Computed values

At the GGA-PBEsol level, the (110) intermetallic Sr2Ca surface (I4/mmm) (11.6 Å thick) shows a surface energy of 0.41 J/m2. At the HSE level, a neutral Au vacancy (VAu) in chromium gold fluoride CrAuF6 (R-3) (32-atom supercell, referenced to the pure elements) (remark: doubtful: it includes the strain energy of another functional's geometry) shows a formation energy of 1.96 eV. At the HSE level, BaPdIn (C2/m) shows a calculated band gap of 0.00 eV. At the rVV10 level, the (10-10) surface of ScGaN2 (R-3m) (5.4 Å film) shows a VBM depth below vacuum of 3.77 eV. At the N12-SX level, Ni on the Sn site (NiSn) in copper zinc tin sulfide Cu2ZnSnS4 (I-4) (site fraction 1/5) shows a calculated maximum gap around the Fermi energy of 0.459 eV, a calculated E_LUMO − E_HOMO of 0.000 eV, a total spin magnetic moment of the cell of 2 μ_B and a largest atomic spin magnetic moment of 1.462 μ_B. According to LDA, Hf2Zr2NbS10 (P3m1) has a density of states within about 0.4 eV of the Fermi energy of 0.232 states/eV per atom. According to HSE, the (11-20) surface plane of titanium zirconium molybdenum carbide Ti2ZrMoC4 (R3m) (7.8 Å thick) (remark: doubtful: it includes the strain energy of another functional's geometry) has a surface energy of 3.31 J/m2. According to HISS, intermetallic V5W2Cr (I4/mmm) has a density of states within about 0.2 eV of the Fermi energy of 0.813 states/eV per atom. According to BLYP, the (110) B2 RuTi surface (Pm-3m) (8.6 Å thick) has an E_vac − E_F of 4.22 eV. At the LDA level, intermetallic Hf3Zr3FeSn2 (P-62m) (remark: doubtful: it includes the strain energy of another functional's geometry) shows an enthalpy of formation of -0.39 eV per atom. At the PET-MAD-S 1.6 (machine-learned potential) level, intermetallic PdCuSn (I4/mmm) shows a lowest zone-centre optic mode frequency (negative when imaginary) of 75.17 1/cm. At the HSE level, B on the O site (BO) in eta-carbide-type Cu2Ti4O (site fraction 1/4) shows a density of states within about 0.4 eV of the Fermi energy of 0.366 states/eV per atom, a spin polarization ratio near the Fermi energy of -9.48 %, a total spin magnetic moment of the cell of 10.44 μ_B and a largest atomic spin magnetic moment of 0.514 μ_B. According to GGA-PBEsol, Pb on the Cu site (PbCu) in InCuGe2O6 (R3) (site fraction 1/4) has a substitutional energy of 0.23 eV. At the HSEsol level, the (101) intermetallic CaIr2Zn4 surface (I4/mmm) (4.1 Å thick) shows an E_vac − E_F of 4.54 eV. According to GGA-PBEsol, Ta2NbCoWMo4 (Cm) has a calculated band gap of 0.00 eV. According to r²SCAN, Cl on the O site (Cl_O) (site 1 of 2) in paramontroseite VO2 (site fraction 1/16) has a density of states within about 0.4 eV of the Fermi energy of 0.396 states/eV per atom, a spin polarization ratio near the Fermi energy of 99.79 %, a total spin magnetic moment of the cell of 9 μ_B and a largest atomic spin magnetic moment of 1.363 μ_B. According to r²SCAN, a 2D sheet of vanadium molybdenum sulfide V2MoS6 (C2/m) (N = 2 layers) (remark: doubtful) has a density of states within about 0.2 eV of the Fermi energy of 0.351 states/eV per atom. At the SOGGA11 level, In2Sb4S8ClF (Cm) (remark: doubtful: it includes the strain energy of another functional's geometry) shows an enthalpy of formation of -0.40 eV per atom. At the HSE level, Te on the Sb site (TeSb) in potassium lithium antimonide KLi2Sb (R3m) (site fraction 1/8) (remark: doubtful: the moment doesn't fit the electron count, so bands are partly filled on this k-mesh) shows a calculated maximum gap around the Fermi energy of 0.452 eV, a calculated E_LUMO − E_HOMO of 0.000 eV, a total spin magnetic moment of the cell of 0.750 μ_B and a largest atomic spin magnetic moment of 0.008 μ_B. According to GGA-PBEsol, intermetallic Au3AgBi2In2 (Pmmm) has an a of 4.625 angstrom, a unit cell dimension b of 4.678 angstrom, a c of 8.002 angstrom, a theoretical density of 12.92 g/cc, an average nearest-neighbor distance ⟨d_NN⟩ of 3.048 angstrom and a mean bond length at the Ag site for 12-fold coordination of 3.150 angstrom. According to r²SCAN, the (110) intermetallic Co4CuGa5 surface (P4/mmm) (8.0 Å thick) has an E_vac − E_F of 4.68 eV. At the r²SCAN level, the (10-10) intermetallic Sc3Pt4In surface (R-3m) (4.0 Å thick) shows a surface energy of 1.47 J/m2. According to HSE, Se substituting for Br (23-fold site) in Sr7H12Br2 (P-6) (1 in 4) (remark: doubtful: a missing or small moment may come from starting with too little spin, or none) has a calculated maximum gap around the Fermi energy of 4.603 eV. At the HSE level, GaAl3P3Bi (R3m) shows a B_0 of 75 GPa. According to GGA-PBEsol, a (10-10) film of MgIn2As2 (about 10 Å thick (on the ordered crystal's own axes)) (remark: doubtful) has a density of states within about 0.2 eV of the Fermi energy of 0.614 states/eV per atom. At the LDA level, Ge on the Si site (GeSi) in titanium gallium silicide Ti6GaSi (P-6m2) (site fraction 1/6) shows a density of states within about 0.4 eV of the Fermi energy of 1.024 states/eV per atom. At the PET-MAD-S 1.6 (machine-learned potential) level, intermetallic Ti4Ru (R-3m) shows an enthalpy of formation of -0.38 eV per atom. According to r2SCAN+SOC, the (101) intermetallic Hf3Ru2Pd surface (P4/mmm) (12.1 Å thick) has a density of states within about 0.2 eV of the Fermi energy of 0.620 states/eV per atom. According to r²SCAN, a slab cut parallel to the (100) plane of ytterbium copper silicide YbCu2Si2 (approx. thickness 8 Å, Au instead of the outermost Cu) has an E_vac − E_F of 4.42 eV. At the BEEF-vdW level, intermetallic Ir4CoAl5 (P4/mmm) shows a density of states within about 0.2 eV of the Fermi energy of 0.217 states/eV per atom, a spin polarization ratio near the Fermi energy of 16.91 % and a largest atomic spin magnetic moment of 0.523 μ_B. At the r²SCAN level, a neutral Ge-on-Si antisite (site 1 of 3) in Sn2GeSi (Cm) (24-atom cell) (remark: doubtful: the average over energy may be far from the value at the Fermi level itself, and can even change the other way) shows a density of states within about 0.4 eV of the Fermi energy of 0.044 states/eV per atom. According to GGA-PBEsol, the copper chromium tin selenide CuCrSnSe4 (Imma) has a density of states within about 0.4 eV of the Fermi energy of 0.305 states/eV per atom, a spin polarization ratio near the Fermi energy of 20.16 % and a largest atomic spin magnetic moment of 2.662 μ_B.